Computed values

1. Tb2 Te6 Tl3 Y1 (C2/m, no. 12): r²SCAN+rVV10 shifted to the HSE06 gap n (E ∥ b, λ = 589 nm) 3.48, refractive index along the a axis at 589 nm 3.48, refractive index at 589 nm normal to the ab plane 3.56
2. Cd1 Na2 Pa1 Se4 (P2/m, no. 10): r²SCAN+rVV10 shifted to the HSE06 gap n(589 nm) nearly ⊥ ab 2.35, refractive index at 589 nm in a direction 9° from the a axis 2.53, n (E ∥ b, λ = 589 nm) 2.55